HSE predicts that Ca on Al's site next to Zn on Al's site in wurtzite AlN (space group P63mc) (charge +1, spin 3/2, about Cs symmetry, nucleus: N with 2 Al at 1.86 Å, 1 Zn at 2.07 Å and 1 Ca at 2.19 Å, 3.74 Å from the atom with the most spin) (remark: a state with opposed spins is lower; the ground state is unsure) has a principal ¹⁴N hyperfine value (smallest in size) of -3.75 MHz, a principal ¹⁴N hyperfine value (middle in size) of -4.53 MHz, a principal ¹⁴N hyperfine value (largest in size) of 27.8 MHz and a core-polarization part of the isotropic ¹⁴N hyperfine coupling of -10.9 MHz.
HSE predicts that Ag substituting for Si (Ag_Si) in beta-Si₃N₄ (space group #176) (charge -1, spin 1, about Cs symmetry, nucleus: N with 2 Si at 1.64 to 1.66 Å and 1 Ag at 2.02 Å, 2.02 Å from the atom with the most spin, mean of 2 alike) has a principal ¹⁴N hyperfine value (smallest in size) of 1.62 MHz, a principal ¹⁴N hyperfine value (middle in size) of 5.50 MHz, a principal ¹⁴N hyperfine value (largest in size) of 11.8 MHz and a core-polarization part of the isotropic ¹⁴N hyperfine coupling of -4.36 MHz.
HSE predicts that Si on Hf's site next to interstitial N in monoclinic HfO2 (space group P21/c) (charge +2, spin 1/2, about C1 symmetry, nucleus: N with 2 O at 1.30 to 1.32 Å and 1 Si at 1.78 Å, part of the defect and with the most spin) has a principal ¹⁴N hyperfine value (smallest in size) of 2.74 MHz, a principal ¹⁴N hyperfine value (middle in size) of 3.18 MHz, a principal ¹⁴N hyperfine value (largest in size) of 115 MHz and a core-polarization part of the isotropic ¹⁴N hyperfine coupling of -37.2 MHz.
HSE gives a N–O defect pair (N_O–O_N) in orthorhombic Si₂N₂O (space group #36) (charge +1, spin 1/2, about C1 symmetry, nucleus: N with 3 Si at 1.70 to 1.74 Å, 2.68 Å from the atom with the most spin) a principal ¹⁴N hyperfine value (smallest in size) of 4.95 MHz, a principal ¹⁴N hyperfine value (middle in size) of 5.04 MHz, a principal ¹⁴N hyperfine value (largest in size) of 14.3 MHz and a core-polarization part of the isotropic ¹⁴N hyperfine coupling of -2.86 MHz.
HSE gives Mg on B's site next to interstitial H in BN (space group F-43m) (charge -1, spin 1/2, about C3v symmetry, nucleus: N with 4 B at 1.54 to 1.57 Å, 3.17 Å from the atom with the most spin, mean of 3 alike) (remark: this charge is never the stable one) a principal ¹⁴N hyperfine value (smallest in size) of 5.45 MHz, a principal ¹⁴N hyperfine value (middle in size) of 5.48 MHz, a principal ¹⁴N hyperfine value (largest in size) of 7.07 MHz and a core-polarization part of the isotropic ¹⁴N hyperfine coupling of -0.31 MHz.